Calculated properties

ωB97X-D3(BJ) run on gaseous GeH3(OSiMe3)⁺, doublet, cation of: (trimethylsiloxy)germane finished: Ge Hirshfeld charge = 0.47 e, q_Hirshfeld of each terminal H on the central Ge = -0.03 e, Hirshfeld charge on the trimethylsiloxo ligand = 0.62 e, Hirshfeld spin density on Ge = 0.00, Hirshfeld spin population per terminal H on the central Ge = 0, Hirshfeld spin population on the trimethylsiloxo ligand = 0.99
ωB97X-D3(BJ) run on gaseous GeF3(NH2), name: aminotrifluorogermane finished: Ge Hirshfeld charge = 0.69 e, Hirshfeld net atomic charge on each fluorine = -0.22 e, total Hirshfeld charge of the coordinated NH2 group = -0.03 e
ωB97X-D3(BJ) run on gaseous GeMe2(vinyl)⁺, singlet, cation of: dimethyl(vinyl)germanium finished: Ge Hirshfeld charge = 0.69 e, Hirshfeld charge per methyl ligand = 0.09 e, vinyl group Hirshfeld charge = 0.14 e
ωB97X-D3(BJ) run on gaseous GeO⁻, doublet, anion of: germanium monoxide finished: Ge Hirshfeld charge = -0.41 e, O Hirshfeld charge = -0.59 e, Hirshfeld spin density on Ge = 0.84, Hirshfeld spin density on O = 0.16
ωB97X-D3(BJ) run on gaseous GeH3(OH), name: hydroxygermane finished: Ge Hirshfeld charge = 0.37 e, q_min (Hirshfeld, one terminal H on central Ge) = -0.06 e, maximum Hirshfeld charge among terminal H ligands on the Ge center = -0.05 e, Hirshfeld charge on the hydroxyl group = -0.19 e
ωB97X-D3(BJ) run on gaseous Ge(SH)4⁺, doublet, cation of: tetrakis(sulfanyl)germane finished: Ge Hirshfeld charge = 0.35 e, least positive Hirshfeld charge on one sulfanyl ligand = 0.09 e, most positive Hirshfeld charge on one sulfanyl ligand = 0.23 e, Hirshfeld spin density on Ge = 0.01, lowest Hirshfeld spin population on one sulfanyl ligand = 0.00, highest Hirshfeld spin population on one sulfanyl ligand = 0.50
ωB97X-D3(BJ) run on gaseous GeCl2(NMe2)⁺, singlet, cation of: dichloro(dimethylamido)germanium finished: Ge Hirshfeld charge = 0.67 e, Hirshfeld net atomic charge on each chlorine = 0.06 e, Hirshfeld charge of the dimethylamido group = 0.22 e
ωB97X-D3(BJ) run on gaseous Ge(OH)(dmap)⁻, doublet, rearranged, anion of: (1-dimethylamino-2-propoxo)(hydroxo)germanium (remark: the ion is at best metastable) finished: Ge Hirshfeld charge = -0.21 e, Hirshfeld spin density on Ge = 0.82
ωB97X-D3(BJ) run on gaseous GeMe2(NH2), name: amidodimethylgermanium finished: Ge Hirshfeld charge = 0.29 e, Hirshfeld charge per methyl ligand = -0.09 e, total Hirshfeld charge of the coordinated NH2 group = -0.11 e, Hirshfeld spin density on Ge = 0.65, spin population (Hirshfeld) of each Me ligand = 0.1, Hirshfeld-integrated spin density on the amide (NH2) ligand = 0.14
ωB97X-D3(BJ) run on gaseous GeFI⁺, doublet, cation of: fluoroiodogermylene finished: Ge Hirshfeld charge = 0.73 e, F Hirshfeld charge = -0.18 e, I Hirshfeld charge = 0.45 e, Hirshfeld spin density on Ge = 0.01, Hirshfeld spin density on F = 0.01, Hirshfeld spin density on I = 0.98
ωB97X-D3(BJ) run on gaseous GeMe(NMe2), name: (dimethylamido)(methyl)germanium finished: Ge Hirshfeld charge = 0.21 e, charge on the methyl ligand from Hirshfeld population analysis = -0.13 e, Hirshfeld charge of the dimethylamido group = -0.08 e
ωB97X-D3(BJ) run on gaseous GeMe(CF3), name: methyl(trifluoromethyl)germanium finished: Ge Hirshfeld charge = 0.32 e, charge on the methyl ligand from Hirshfeld population analysis = -0.10 e, net Hirshfeld charge on the CF3 ligand = -0.22 e
ωB97X-D3(BJ) run on gaseous GeMe2(tBu)⁺, singlet, cation of: (tert-butyl)dimethylgermanium finished: Ge Hirshfeld charge = 0.68 e, Hirshfeld charge per methyl ligand = 0.07 e, Hirshfeld (stockholder) charge of the tertiary butyl group = 0.18 e
ωB97X-D3(BJ) run on gaseous GeF4(OH2), name: aquatetrafluorogermanium finished: Ge Hirshfeld charge = 0.68 e, lowest net atomic charge on F from Hirshfeld population analysis = -0.22 e, maximum F partial atomic charge (Hirshfeld) = -0.21 e, Hirshfeld charge on the aqua ligand = 0.21 e
ωB97X-D3(BJ) run on gaseous GeEt3⁺, singlet, cation of: triethylgermanium finished: Ge Hirshfeld charge = 0.68 e, net charge on each ethyl moiety from Hirshfeld population analysis = 0.11 e
ωB97X-D3(BJ) run on gaseous Ge(SiCl3)Cl3, name: trichloro(trichlorosilyl)germane finished: Ge Hirshfeld charge = 0.31 e, Hirshfeld charge on the trichlorosilyl ligand = 0.06 e, q_Hirshfeld of each terminal Cl on the central Ge = -0.12 e
ωB97X-D3(BJ) run on gaseous GeCl(NH2)3⁺, doublet, cation of: triaminochlorogermane finished: Ge Hirshfeld charge = 0.60 e, Cl Hirshfeld charge = -0.04 e, minimum Hirshfeld fragment charge q(NH₂) of one amido ligand = 0.02 e, highest charge on a coordinated NH₂ group from Hirshfeld population analysis = 0.20 e, Hirshfeld spin density on Ge = 0.01, Hirshfeld spin density on Cl = 0.00
ωB97X-D3(BJ) run on gaseous GeH(NH2)3, name: triaminogermane finished: Ge Hirshfeld charge = 0.46 e, Hirshfeld atomic charge of the terminal H on the Ge centre = -0.07 e, charge on each amido ligand (Hirshfeld) = -0.14 e
ωB97X-D3(BJ) run on gaseous GeOCl2, name: dichlorooxogermanium finished: Ge Hirshfeld charge = 0.57 e, O Hirshfeld charge = -0.42 e, Hirshfeld net atomic charge on each chlorine = -0.07 e
ωB97X-D3(BJ) run on gaseous GeMe2(iPr)⁻, singlet, anion of: isopropyldimethylgermanium finished: Ge Hirshfeld charge = -0.12 e, Hirshfeld charge per methyl ligand = -0.27 e, Hirshfeld charge q(iPr) = -0.33 e
ωB97X-D3(BJ) run on gaseous GeH2(OMe)2⁻, doublet, anion of: dimethoxygermane (remark: the ion is at best metastable) finished: Ge Hirshfeld charge = 0.13 e, q_Hirshfeld of each terminal H on the central Ge = -0.12 e, Hirshfeld partial charge of each methoxide ligand = -0.44 e, Hirshfeld spin density on Ge = 0.59, minimum spin population (Hirshfeld) of a terminal hydrogen atom bound to the central germanium = 0.02, maximum Hirshfeld spin population (α − β) of one monoatomic hydrogen ligand on the central germanium = 0.03
ωB97X-D3(BJ) run on gaseous Ge(O)Me⁺, singlet, cation of: methyloxogermanium finished: Ge Hirshfeld charge = 0.96 e, O Hirshfeld charge = -0.26 e, charge on the methyl ligand from Hirshfeld population analysis = 0.30 e
ωB97X-D3(BJ) run on gaseous GeMe2Et⁻, singlet, anion of: ethyldimethylgermanium finished: Ge Hirshfeld charge = -0.14 e, Hirshfeld charge per methyl ligand = -0.28 e, Hirshfeld partial charge on the ethyl (Et) ligand = -0.30 e
ωB97X-D3(BJ) run on gaseous GeHMeCl2⁻, doublet, anion of: dichloro(methyl)germane finished: Ge Hirshfeld charge = 0.14 e, Hirshfeld atomic charge of the terminal H on the Ge centre = -0.10 e, charge on the methyl ligand from Hirshfeld population analysis = -0.18 e, Hirshfeld net atomic charge on each chlorine = -0.43 e, Hirshfeld spin density on Ge = 0.58, Hirshfeld spin population ρ_spin of the single-atom H substituent on the central Ge = 0.05
ωB97X-D3(BJ) run on gaseous Ge(OH)4⁻, doublet, anion of: tetrahydroxygermane finished: Ge Hirshfeld charge = 0.27 e, minimum Hirshfeld charge of any OH ligand = -0.34 e, most positive Hirshfeld (stockholder) charge on a coordinated OH group = -0.30 e, Hirshfeld spin density on Ge = 0.59, minimum hydroxo ligand spin population (Hirshfeld) = 0.04, highest net Hirshfeld spin carried by any one hydroxo (OH) group = 0.16
ωB97X-D3(BJ) run on gaseous GeCl3(SMe)⁺, doublet, cation of: trichloro(methanethiolato)germane finished: Ge Hirshfeld charge = 0.45 e, lowest net atomic charge on Cl from Hirshfeld population analysis = -0.01 e, maximum Cl partial atomic charge (Hirshfeld) = 0.00 e, Hirshfeld charge on the methanethiolato ligand = 0.58 e, Hirshfeld spin density on Ge = 0.03, lowest integrated spin density on a single Cl atom (Hirshfeld partitioning) = 0.00
ωB97X-D3(BJ) run on gaseous GeMe2Cl2⁺, doublet, cation of: dichlorodimethylgermane finished: Ge Hirshfeld charge = 0.53 e, lowest Hirshfeld charge on a single methyl ligand = 0.14 e, most positive Hirshfeld ligand charge q(CH3) = 0.31 e, Hirshfeld net atomic charge on each chlorine = 0.01 e, Hirshfeld spin density on Ge = 0.15, minimum Hirshfeld spin population of an individual coordinated methyl group = 0.07
ωB97X-D3(BJ) run on gaseous GeOI⁻, singlet, anion of: iodooxogermanium finished: Ge Hirshfeld charge = 0.08 e, O Hirshfeld charge = -0.56 e, I Hirshfeld charge = -0.52 e
ωB97X-D3(BJ) run on gaseous Ge(NH2), name: amidogermanium finished: Ge Hirshfeld charge = 0.10 e, total Hirshfeld charge of the coordinated NH2 group = -0.10 e, Hirshfeld spin density on Ge = 0.93, Hirshfeld-integrated spin density on the amide (NH2) ligand = 0.07
ωB97X-D3(BJ) run on gaseous GeCl2⁻, doublet, anion of: germanium dichloride finished: Ge Hirshfeld charge = -0.21 e, Hirshfeld net atomic charge on each chlorine = -0.39 e, Hirshfeld spin density on Ge = 0.86, Hirshfeld ρs per Cl atom = 0.07
ωB97X-D3(BJ) run on gaseous GeH2(OH)2⁺, doublet, cation of: dihydroxygermane finished: Ge Hirshfeld charge = 0.69 e, q_Hirshfeld of each terminal H on the central Ge = 0.03 e, Hirshfeld charge on each OH ligand = 0.12 e, Hirshfeld spin density on Ge = 0.00, Hirshfeld spin population per terminal H on the central Ge = 0, ρ_spin per OH ligand (Hirshfeld) = 0.50
ωB97X-D3(BJ) run on gaseous GeCl2(PMe3)⁺, doublet, cation of: dichloro(trimethylphosphine)germanium finished: Ge Hirshfeld charge = 0.37 e, Hirshfeld net atomic charge on each chlorine = -0.06 e, Hirshfeld charge on the trimethylphosphine ligand = 0.76 e, Hirshfeld spin density on Ge = 0.60, Hirshfeld ρs per Cl atom = 0.12, PMe3 Hirshfeld spin population = 0.16